Computed values

| Compound | Space group | System | Theory | Result | experiment |
|---|---|---|---|---|---|
| LiGa3P2Se2 | P-4m2 | - | DFT (r2SCAN) | density 4.18 g/cm³; cohesive energy 3.52 eV/atom | - |
| cotunnite-type CaF₂ | - | (011) slab | r2SCAN+rVV10 | surface energy 0.8 J/m2 | CaF2 (Fm-3m): surface energy 0.45 J/m² (298 K) |